Computed values

* intermetallic Ba3Al5 in P63/mmc: DFT-HSE06 density of states within about 0.4 eV of the Fermi level 0.354 states/eV per atom
* hafnium cobalt tin antimonide (Hf8Co4SnSb3) in Cm: DFT-r2SCAN density 11.55 g/cm³, mean distance to the nearest neighbour 2.591 Å, lattice constant a 11.26 Å, lattice constant b 7.464 Å, lattice constant c 8.085 Å, β of the conventional cell 114.7 °